Calculated properties

* NiAgPd2In2 [P3m1], +2% biaxial strain in the (11-20) plane: DFT-PBEsol mean atomic volume 16 Å³/atom